Computed values

Formula & Symmetry & System & Functional & Result \\
\hline
HfCo$_{2}$Cu & P4/mmm & - & PBEsol+DMFT & largest lasting moment of a d shell in the paramagnet 0.339 μB; largest instantaneous moment of a d shell 1.415 μB; mass enhancement of the quasiparticles 1.628 \\
YTi$_{2}$Al$_{6}$ & P6/mmm & - & PBEsol+DMFT & largest lasting moment of a d shell in the paramagnet 0.206 μB; largest instantaneous moment of a d shell 1.686 μB; mass enhancement of the quasiparticles 1.178 \\
NbCoMo$_{4}$ & Cmmm & keeping the NbWMo$_{4}$ lattice & PBEsol+DMFT & largest lasting moment of a d shell in the paramagnet 1.000 μB; largest instantaneous moment of a d shell 1.775 μB; mass enhancement of the quasiparticles 1.924 \\
HfV2S4 & Imma & - & PBEsol+DMFT & largest lasting moment of a d shell in the paramagnet 2.852 μB; largest instantaneous moment of a d shell 3.025 μB \\